formula; symmetry; theory; result
LaY2Cu; P4mm; r2SCAN meta-GGA; "mean Bader charge (La) 0.62 e; mean Bader charge (Y) 0.49 e; mean Bader charge (Cu) -1.60 e"
Pt9CuIn2; P4/mmm; r2SCAN meta-GGA; "mean Bader charge (Pt) -0.31 e; mean Bader charge (Cu) 0.50 e; mean Bader charge (In) 1.16 e"
NiPd3Al4; P4/mmm; r2SCAN meta-GGA; "mean Bader charge (Ni) -1.76 e; mean Bader charge (Pd) -1.81 e; mean Bader charge (Al) 1.80 e"
Mg2Ir2Zn; P4/mbm; r2SCAN meta-GGA; "mean Bader charge (Mg) 1.60 e; mean Bader charge (Ir) -1.68 e; mean Bader charge (Zn) 0.17 e"